First-principles data

At the harmonic transition-state theory on rev-vdW-DF2 level, the reaction Rh(C2H4)2(Cp)* → Rh(C2H4)2* + (Cp)* on Rh(111) precovered with 5.1 O per nm² (1.57 nm² cell) (remark: this method missed its lab check on clean surfaces' barriers; only an estimate, as no saddle converged; may be too fast, as any rise to the separated fragments isn't counted) shows a log10 of the forward rate coefficient in s⁻¹ at 200 °C of 2.4, a log10 of the forward rate coefficient in s⁻¹ at 300 °C of 4.1 and a log10 of the forward rate coefficient in s⁻¹ at 400 °C of 5.3.
According to harmonic transition-state theory on r2SCAN+rVV10//rev-vdW-DF2, the reaction Ir(EtCp)(chd)* → Ir(chd)* + (EtCp)* on Ir(111) precovered with 3.7 NH per nm² (1.61 nm² cell, chd: 1,3-cyclohexadiene) (remark: the same calculation in rev-vdW-DF2 missed its lab check on clean surfaces' barriers; the layer has a lower arrangement that the search missed; the search may have missed a lower arrangement of the layer; DFT didn't follow the whole path; the saddle is mainly another motion than the bond's breaking; may be too fast, as any rise to the separated fragments isn't counted) has a log10 of the forward rate coefficient in s⁻¹ at 200 °C of 4.1, a log10 of the forward rate coefficient in s⁻¹ at 300 °C of 5.4 and a log10 of the forward rate coefficient in s⁻¹ at 400 °C of 6.4.
At the harmonic transition-state theory on r2SCAN+rVV10//rev-vdW-DF2 level, the reaction Mo(C6H6)(CO)3* + O* → Mo(cyclo[CCHCHCHCHCH])(CO)3* + OH* on Mo(110) precovered with 9.1 O per nm² (1.75 nm² cell) (remark: the same calculation in rev-vdW-DF2 missed its lab check on clean surfaces' barriers; the barrier may be far too high, as the path may not begin at the reactant's lowest pose; may be too fast, as any rise to the separated fragments isn't counted) shows a log10 k_fwd (s⁻¹ per site, unit coverages) at 200 °C of -16.9, a log10 k_fwd (s⁻¹ per site, unit coverages) at 300 °C of -11.6 and a log10 k_fwd (s⁻¹ per site, unit coverages) at 400 °C of -7.8.
At the harmonic transition-state theory on RPBE//rev-vdW-DF2 level, the reaction Ru(CH2CHCHCH2)(PhEt)* → Ru(CH2CHCHCH2)* + PhEt* on Ru(0001) precovered with 1.3 PhEt per nm² (1.59 nm² cell, PhEt: ethylbenzene) (remark: an adsorbate's ring lies on the surface, and has nearly left its metal; an earlier saddle may be higher; may be too fast, as any rise to the separated fragments isn't counted; the reactant is unbound in this method, so this means little) shows a log10 of the forward rate coefficient in s⁻¹ at 200 °C of 12.2, a log10 of the forward rate coefficient in s⁻¹ at 300 °C of 12.3 and a log10 of the forward rate coefficient in s⁻¹ at 400 °C of 12.4.
According to harmonic transition-state theory on optB88-vdW//rev-vdW-DF2, the reaction Ru(CH3)Cl3* → RuCl3* + CH3* on Al/Ru-terminated RuAl(110) (remark: the same calculation in rev-vdW-DF2 missed its lab check on barriers) has a log10 of the forward rate coefficient in s⁻¹ at 200 °C of 6.1, a log10 of the forward rate coefficient in s⁻¹ at 300 °C of 7.4, a log10 of the forward rate coefficient in s⁻¹ at 400 °C of 8.3 and a log10 of the backward rate constant in site⁻¹ s⁻¹ at 300 °C and unit coverages of 11.1.